Calculated properties

Calculations on CrIr (P4/mmm) with GGA-PBEsol yield a Debye temperature Θ$_{D}$ from the average sound velocity of 496.0 K.